Computed values

crystal	case	theory	remark	charge state with minimum formation energy at the Si0.75Ge0.25 VBM [e]	stable defect charge state at EF = EC of Si0.75Ge0.25 [e]
Pt on Si's site near the interface of pseudomorphic Si0.75Ge0.25 on Si(001)	depth 1.9 Å in Si (interface 1), site coordinated by 4 Si	TASK	one site in one model; shallow levels aren't counted	0.00	-1
As on Si's site near the interface of SiO2 on Si0.75Ge0.25(001) strained to Si	1.2 Å into the amorphous SiO2 from interface 1, at a site bonded to 4 O	r2SCAN	one site in one model; shallow levels aren't counted; includes a wider rearrangement of the stack; the defect moves or rebonds away from this site	1	-1
near-interface P_Si centre in HfO2/SiO2/Si0.75Ge0.25(001) with Si0.75Ge0.25 strained to Si	2.1 Å into the Si0.75Ge0.25 from interface 1, its upper (001) face against SiO2	TASK	one site in one model; shallow levels aren't counted; includes a wider rearrangement of the stack	1	0.00